Task: estimate the HSE06 ΔSCF on r2SCAN+rVV10 geometries result for a Cl atom (in CH3AlCl; bonded to Al) of reacted AlMe2Cl (split into CH3AlCl (on O) and CH3 (on Si)) on amorphous SiO2 with 4.1 F per nm² (coverage 0.69 per nm²) (remark: not checked against measurements; one small patch, and a learned potential made the glass; the surface is metastable, as it has a lower form; other products may be lower).
Answer: core-level Cl 2p3/2 binding-energy shift (relative to Cl bonded to Al in gaseous AlMe2Cl) -0.46 eV

Task: estimate the CCSD(T)//ωB97X-D3(BJ) result for CuCl(C2H4) → Cu(C2H4) + Cl (gas phase) (remark: not checked against measurements).
Answer: bond dissociation energy (BDE) at 0 K 5.27 eV

Task: estimate the PBE0-D3(BJ)//ωB97X-D3(BJ) result for an intermediate of the gas-phase reaction MoO2Br2 + Si(NH2)3 → MoO2Br + SiBr(NH2)3 (doublet, with both the old and the new bonds; second reactant: a molecular model of a K centre, which is a threefold Si with an unpaired electron; surface modeled: silicon nitride) (remark: not checked against measurements).
Answer: enthalpy relative to the separated reactants at 298 K -170.4 kJ/mol

Task: estimate the ωB97M-V//ωB97X-D3(BJ) result for the gas-phase dissociative electron attachment e⁻ + HSCH2CH2SH → CH2CH2SH⁻ (as loosely held pieces) + SH (parent molecule: 1,2-ethanedithiol) (remark: not checked against measurements).
Answer: thermochemical reaction threshold ΔE(0 K) 1.09 eV

Task: estimate the PBEsol on HSE06 geometries result for C_Al-Va_Al in alpha-aluminum(III) oxide (charge +1, spin 3/2, about C1 symmetry, nucleus: O with 4 Al at 1.87 to 2.01 Å, 6.79 Å from the atom with the most spin) (remark: a state with opposed spins is lower; the ground state is unsure).
Answer: isotropic hyperfine interaction with the oxygen-17 nucleus -5.92 MHz, ¹⁷O axial hyperfine parameter b with A∥ = a + 2b -7.83 MHz, ¹⁷O quadrupolar coupling constant CQ 2.97 MHz and site spin magnetisation (Voronoi-cell integration) 0.144 electrons

Q: What does rev-vdW-DF2 give for CH3NCH2(ads) on NiAl(110) with Al/Ni termination (remark: this method missed its lab check)?
A: The E_ads (negative if bound) is -1.15 eV and the formation energy w.r.t. CH4(g) + NH3(g) + H2(g) is 1.96 eV.

Task: estimate the DFT-r2SCAN result for monoclinic (P21/c) ZrO2 with Cd on 6.25% of the cation sites and compensating vacancies on 3.12% of the O sites (stress-free, one quasi-random Zr30Cd2O62 cell) (remark: not checked against measurements).
Answer: ΔE relative to the polar Pca2_1 phase -41.2 meV per formula unit

Q: What does TASK on r2SCAN geometries give for the F-43m InAs host with silicon incorporated at 1.56% of the arsenic lattice positions (2.8×10²⁰ cm⁻³) (periodically repeated neutral impurity, at the pure host's r2SCAN+rVV10 lattice constants, SOC not included) (remark: not checked against measurements)?
A: The rigid-band EV − EF of the undoped host at the same hole density is 0.119 eV and the D(EF) for rigid bands of the pure host at matched hole density is 3.6e+21 per eV per cm³.

Task: estimate the r2SCAN+rVV10 result for the reaction SiH4(g) + Cl* → SiH3* + HCl(g) (exchange with a surface group; the two bonds swap partners) at a surface Ge atom next to Si on Cl-terminated Si(001)-(2×1) (surface cell area 2.36 nm²).
Answer: zero-point vibrational energy (ZPVE) correction to the adsorption energy of the reactant before it reacts 0.03 eV

Q: What does HISS give for oxygen-vacancy–hydrogen complex near the interface of an amorphous HfO2 film on amorphous InGaZn4O7 (z = 5.4 Å into amorphous HfO2, with z = 0 at interface 1) (remark: one site in one model; not checked against measurements)?
A: The H binding energy at fixed charge state q = +1 (free-atom reference, positive = bound) is 3.93 eV.

Task: estimate the DFT (LDA) result for Gd–Sc co-doped polar o-phase HfO2 (Pca2_1) with Gd on 3.12% and Sc on 3.12% of cation sites, compensated by vacancies on 1.56% of O sites (zero stress, single Hf30GdScO63 SQS, homogeneous polarization switching via Pbcm, O ions crossing the cation planes) (remark: not checked against measurements).
Answer: polarisation switching barrier 161.9 meV per formula unit, end-point energy difference of the switching path (final minus initial) at fixed dopant arrangement 3.3 meV per formula unit and Ps along c (ΔP/2) 66.8 μC cm⁻²

Q: What does r2SCAN+rVV10//rev-vdW-DF2 give for AlH(CH3)(ads) → Al(CH3)(ads) + H(ads) on Al-terminated γ-TiAl(110) (remark: the same calculation in rev-vdW-DF2 missed its lab check; no saddle, as the path falls straight to the products; the slab's lower magnetic state isn't used)?
A: The proposed-path barrier height above the adsorbed initial state is 0.06 eV.

Task: estimate the DFT-r2SCAN result for a Si_O center in lead zirconate titanate 50/50 (R3m) (Wyckoff 9b, coordination shell 1 × Ti and 1 × Zr, mean distance 2.05 Å).
Answer: Bader charge of the Si atom in charge state +4 1.79 e, Bader charge of the Si atom in charge state +2 1.22 e and Bader charge of the Si atom in charge state -2 -0.98 e

Q: What does r2SCAN-D4//ωB97X-D3(BJ) give for gaseous ZrMeF (name: fluoro(methyl)zirconium) (remark: not checked against measurements)?
A: The first VDE of the corresponding monoanion is 0.76 eV.

Q: What does optB88-vdW//rev-vdW-DF2 give for the dissociation of adsorbed CH4 into adsorbed CH3 and H on the Hf/N-terminated HfN(100) surface (remark: the same calculation in rev-vdW-DF2 missed its lab check)?
A: The saddle-point energy with respect to the gaseous reactant is 1.06 eV.

Q: What does ωB97X-D3(BJ) give for gaseous Rh(C5Me5)⁺ (doublet, cation of: (pentamethylcyclopentadienyl)rhodium)?
A: The Hirshfeld charge on Rh is 0.48 e, the Hirshfeld charge on the pentamethylcyclopentadienyl ligand is 0.52 e, the Hirshfeld spin population on the Rh atom is 0.73 and the Hirshfeld spin population on the pentamethylcyclopentadienyl ligand is 0.27.

Q: What does r2SCAN-D4//PBE0-D3(BJ) give for the gas-phase reaction TiI4 + H2S → TiI3(SH) + HI (remark: not checked against measurements)?
A: The ΔH_rxn at 298 K is 45.2 kJ/mol.

Q: What does r2SCAN+rVV10 give for the reaction SiH3(NiPr2) → C6H16NSi* + H* (by C-H scission; SiH3(NiPr2) = (diisopropylamino)silane) at a full inhibitor layer of aniline (bound by aniline → C6H6N* + ½ H2; 5.4 per nm²) on clean copper (111) surface (1.48 nm² surface unit cell) (remark: not checked against measurements; a surface atom is drawn up, over an unknown barrier; from a constrained structure, not a true saddle)?
A: The ETS relative to the separated reactants is 3.19 eV, the activation barrier relative to the adsorbed state is 3.61 eV and the transition-state energy difference between the inhibited and uninhibited surfaces (inhibited − uninhibited, each at its best site) is 3.35 eV.

Q: What does transition-state theory on optB88-vdW//r2SCAN+rVV10 give for MoCl5 adsorbed on a full inhibitor layer of benzotriazole (bound by benzotriazole → C6H5N3*; 2.0 per nm²) on bare Mo(110) (1.54 nm² cell) (remark: not checked against measurements; the inhibitors move aside, over an unknown barrier; with estimated vibrations)?
A: The Arrhenius desorption activation energy of the intact molecule at 400 °C is 3.14 eV, the log10 of the rate coefficient for molecular desorption in s⁻¹ at 250 °C is -12.3, the log10 of the rate coefficient for molecular desorption in s⁻¹ at 400 °C is -5.5 and the log10 of the rate coefficient for molecular desorption in s⁻¹ at 550 °C is -1.2.

Q: What does RPBE//rev-vdW-DF2 give for O3 adsorbed on Ru(0001) precovered with 0.6 cymene per nm² (1.59 nm² cell, cymene: p-cymene) (remark: the same calculation in rev-vdW-DF2 missed its lab check on clean surfaces; includes a transfer of charge that depends on the cell, and is probably overstated; an adsorbed state may be short-lived; only a state on top of the layer, and a chemisorbed one may have been missed; it may split as it lands)?
A: The E_ads (negative if bound) is -0.37 eV.

Task: estimate the DFT-r2SCAN result for N_O in a-InGaZnO4 (cooling rate 270 K/ps) (in place of an O atom that was bonded to two Ga (1.83, 1.99 Å) and two In (2.21, 2.45 Å)) (remark: a learned potential made the glass; not checked against measurements, and a related check on crystals missed; the RPA puts such levels lower in energy; one site in one model; may include the glass's own relaxation).
Answer: Ec − ε(+1/−1) 0.90 eV

Task: estimate the r2SCAN-D4/SMD//B3LYP-D4 with no outer waters result for the aqueous conversion of [In(C2H4NO2)(H2O)4]²⁺ (octahedral, singlet, ligand bound by 1 O on N and 1 carbonyl O, protonated at amide N) to [In(C2H4NO2)(H2O)5]²⁺ (pentagonal bipyramidal, singlet, ligand bound by 1 O on N and 1 carbonyl O, protonated at amide N) (balanced by liquid water; ligand, in any protonation state: acetohydroxamate) (remark: not checked against measurements).
Answer: ΔG⦵ at 25 °C 4.8 kJ/mol

Task: estimate the r2SCAN-D4/SMD//B3LYP-D4 with no outer waters result for the aqueous conversion of [MoO2(H2PO4)2(OH)(H2O)]⁻ (distorted octahedral, singlet, ligand bound by 2 phosphoryl O, protonated at phosphoryl O ×4) to [MoO2(HPO4)(H3PO4)(OH)]⁻ (octahedral, singlet, ligand bound by 3 phosphoryl O, protonated at phosphoryl O ×4) (balanced by liquid water; ligand, in any protonation state: phosphate) (remark: not checked against measurements).
Answer: ΔG⦵ at 25 °C -6.0 kJ/mol

Task: estimate the r2SCAN+rVV10 result for one Sr atom on free-standing pristine monolayer 1T-SnS2 (remark: this method missed its lab check).
Answer: maximum binding energy over all sites, relative to the free atom (positive = bound) 4.44 eV, transition-state energy relative to the isolated atom, for passage through the sheet -1.60 eV, relative energy of the deepest site (zero: Sr atom in its bulk) -2.46 eV and transition-state energy for passing through the sheet, relative to bulk Sr 0.37 eV